First-principles data

Nb4V2Mo3 (11-20) [P-3m1, no. 164], 4.5 Å film
functional: HSE06
density of states within about 0.2 eV of the Fermi level: 1.058 states/eV per atom

Ti5In2Bi (100) [I4/mmm, no. 139], 4.2 Å film
functional: r2SCAN
density of states within about 0.2 eV of the Fermi level: 1.025 states/eV per atom